First-principles data

Compound  Symmetry  Case  Method  Lowest optical phonon at the zone centre (negative if imaginary) [cm⁻¹]
ZnCd<sub>3</sub>SSe<sub>2</sub>Te  Cm  uniaxial [010] strain of +3%, laterally clamped  HSE  37.53